Computed values

1. AuMgSr₂ in P4/mmm: DFT (PBEsol) bulk modulus 29 GPa
2. TaAu₃Se₂S₂ in Cmm2: PET-OMat-S (machine-learned potential) bulk modulus 31 GPa
3. IrCo₂Cr₉ in Immm: MACE-MPA-0 (machine-learned potential) bulk modulus 168 GPa
4. Hg₂Cd₂SeTe₃ in Pm: DFT (PBEsol) bulk modulus 43 GPa